- omega-Nb (space group No. 191), +3% [11̄00] uniaxial strain: PBEsol (remark: without LO-TO splitting) maximum zone-center phonon frequency (no LO-TO splitting) 195 cm-1
- ordered In₀.₄Al₀.₆P (space group No. 119), P = 1 GPa: GFN1-xTB (tight binding) (remark: without LO-TO splitting) maximum zone-center phonon frequency (no LO-TO splitting) 399 cm-1
- ordered PbS₀.₂Te₀.₈ (space group No. 160): HSE06 (remark: without LO-TO splitting) maximum zone-center phonon frequency (no LO-TO splitting) 209 cm-1
- MgSbSe2Br (space group C2/m): r2SCAN (remark: without LO-TO splitting) maximum zone-center phonon frequency (no LO-TO splitting) 274 cm-1
- AsGa₅PSb₃ (space group No. 160), +0.5% [112̄0] uniaxial strain: PBEsol (remark: without LO-TO splitting) maximum zone-center phonon frequency (no LO-TO splitting) 338 cm-1
- MoSi2-type Au2Al (space group I4/mmm), +1% biaxial strain in the (110) plane: HSE06 (remark: without LO-TO splitting) maximum zone-center phonon frequency (no LO-TO splitting) 215 cm-1
- A15 GeV₃ (space group No. 223): PET-OMAD-S (machine-learned potential) (remark: without LO-TO splitting) maximum zone-center phonon frequency (no LO-TO splitting) 266 cm-1
- Ag₃AuNi₂ (space group No. 123): EAM (force field) (remark: without LO-TO splitting) maximum zone-center phonon frequency (no LO-TO splitting) 214 cm-1
- CHfSiZr (space group No. 31): PET-MAD-S 1.6 (machine-learned potential) (remark: without LO-TO splitting) maximum zone-center phonon frequency (no LO-TO splitting) 586 cm-1
- ordered Al₀.₈Ga₀.₂As (space group No. 44): PET-OMat-S (machine-learned potential) (remark: without LO-TO splitting) maximum zone-center phonon frequency (no LO-TO splitting) 356 cm-1
- tetragonal PtS, uniaxially strained by -1.5% along [100], zero transverse strain: WC (remark: without LO-TO splitting) maximum zone-center phonon frequency (no LO-TO splitting) 481 cm-1
- CN₄Si₂ (space group No. 41): r2SCAN (remark: without LO-TO splitting) maximum zone-center phonon frequency (no LO-TO splitting) 2336 cm-1
- OSc₃Ta (space group No. 221): MACE-MPA-0 (machine-learned potential) (remark: without LO-TO splitting) maximum zone-center phonon frequency (no LO-TO splitting) 412 cm-1
- Ti3PtN (space group Pm-3m), on the lattice of Cr3PtN: r2SCAN (remark: without LO-TO splitting) maximum zone-center phonon frequency (no LO-TO splitting) 927 cm-1
- Hf₂NZr (space group No. 65), uniaxially strained by +2.4% along [010], zero transverse strain: r2SCAN (remark: without LO-TO splitting) maximum zone-center phonon frequency (no LO-TO splitting) 603 cm-1
- AlBNP (space group No. 25): r2SCAN (remark: without LO-TO splitting) maximum zone-center phonon frequency (no LO-TO splitting) 799 cm-1
- Ge₅SSe₃Te (space group No. 160), +1% biaxial (0001) strain at constant perpendicular cell length: PET-OMAD-S (machine-learned potential) (remark: without LO-TO splitting) maximum zone-center phonon frequency (no LO-TO splitting) 238 cm-1
- AuNiO₂ (space group No. 194), lattice fixed to that of AuRhO₂: PBEsol (remark: without LO-TO splitting) maximum zone-center phonon frequency (no LO-TO splitting) 516 cm-1
- B6P2AsSb3 (space group P3m1), -2.4% biaxial strain in the (10-10) plane, other dimensions held: PET-MAD-S 1.6 (machine-learned potential) (remark: without LO-TO splitting) maximum zone-center phonon frequency (no LO-TO splitting) 824 cm-1
- β-AgMgSb, (100) plane strained biaxially by +1.5%: HSE06 (remark: without LO-TO splitting) maximum zone-center phonon frequency (no LO-TO splitting) 197 cm-1
- BaCu₂F₂S₂Sr (space group No. 99), under +2.4% shear between [110] and [001]: PBEsol (remark: without LO-TO splitting) maximum zone-center phonon frequency (no LO-TO splitting) 306 cm-1
- CaGe₂O₅ (space group No. 2), +2% biaxial (100) strain at constant perpendicular cell length: rigid-ion Morse (force field) (remark: without LO-TO splitting) maximum zone-center phonon frequency (no LO-TO splitting) 912 cm-1
- GaTaV (space group No. 74), (100) plane strained biaxially by -0.5%: r2SCAN (remark: without LO-TO splitting) maximum zone-center phonon frequency (no LO-TO splitting) 412 cm-1
- Sc2SbTe (space group P4/mmm): r2SCAN (remark: without LO-TO splitting) maximum zone-center phonon frequency (no LO-TO splitting) 214 cm-1
- ordered MgSe₀.₅Te₀.₅ (space group No. 156): PBEsol (remark: without LO-TO splitting) maximum zone-center phonon frequency (no LO-TO splitting) 292 cm-1
- AlGaLu₂N₄ (space group No. 12): r2SCAN (remark: without LO-TO splitting) maximum zone-center phonon frequency (no LO-TO splitting) 649 cm-1
- Ag₃Mg₂Ni (space group No. 166): PBEsol (remark: without LO-TO splitting) maximum zone-center phonon frequency (no LO-TO splitting) 287 cm-1
- Ba4ZnCd (space group Cmmm), -4.5% biaxial strain in the (001) plane: PET-OMat-S (machine-learned potential) (remark: without LO-TO splitting) maximum zone-center phonon frequency (no LO-TO splitting) 104 cm-1
- Ag₂Cu₂Zn (space group No. 139): PET-OMat-S (machine-learned potential) (remark: without LO-TO splitting) maximum zone-center phonon frequency (no LO-TO splitting) 198 cm-1
- Ag₂CdSeSiTe₃ (space group No. 8): BEEF-vdW (remark: without LO-TO splitting) maximum zone-center phonon frequency (no LO-TO splitting) 355 cm-1
- MgO₃Zn₂ (space group No. 139), (001) plane strained biaxially by +1.6%: PBEsol (remark: without LO-TO splitting) maximum zone-center phonon frequency (no LO-TO splitting) 525 cm-1
- Au₅Mo (space group No. 65): PBEsol (remark: not the ground state; without LO-TO splitting) maximum zone-center phonon frequency (no LO-TO splitting) 169 cm-1